First-principles data

Task: estimate the HSE06 result for GeO₂N (space group #6).
Answer: calculated band gap E_g 5.47 eV

Q: What does r²SCAN give for Zn3(BO3)2 (space group P-1)?
A: The calculated band gap E_g is 3.47 eV.

Q: What does HSE06 give for Rb₂BeTiSe₄ (space group #70)?
A: The calculated band gap E_g is 2.60 eV.

Task: estimate the HSE06 result for La₃GaO₆ (space group #36).
Answer: calculated band gap E_g 5.48 eV

Q: What does HSE06 give for BiH₄Cl (space group #11)?
A: The calculated band gap E_g is 0.80 eV.

Q: What does HSE06 give for CsCu₂Sc₃Te₆ (space group #12)?
A: The calculated band gap E_g is 0.64 eV.

Task: estimate the HSE06 result for BaEuVO4 (space group C2).
Answer: calculated band gap E_g 0.00 eV

Q: What does r²SCAN give for Mg(BH₄)₂ (space group #102)?
A: The calculated band gap E_g is 5.86 eV.